First-principles data

Ni3Mn2V(PO4)6 in R3 by r2SCAN+U → crystal density 3.53 g/cc
Pd2Pt9Au in P4/mmm, No. 123 by r2SCAN → atomic volume 15.4 A^3/atom
Ca2IrGa7 in P-4m2, No. 115 by r2SCAN → average imaginary part of the interband relative permittivity (800–2500 nm) 28
BiPd2Te2 in P63/mmc, No. 194 by r2SCAN+rVV10 → atomic volume 23.8 A^3/atom
CsAgSrBr4 in P21/m, No. 11 by HSE06 → calculated band gap 4.17 eV
MoGaAl4 in Cmc21, No. 36 by r2SCAN → lightness in the CIE L*a*b* color space 79, CIELAB a* 1, CIE b* -4, CIELAB chroma C* 5
Rb3I2Cl in P-3m1, No. 164 by r2SCAN+rVV10 → E_form -1.89 eV/atom
Cu2PdF8 in P21/c by r2SCAN shifted to the HSE06 gap → refractive index n (λ → ∞) 1.94, ε∞ 3.78, index of refraction n for 589 nm light 2.09, Δn (long-wavelength limit) 0.103, birefringence (λ = 589 nm) 0.156, V-number 6.6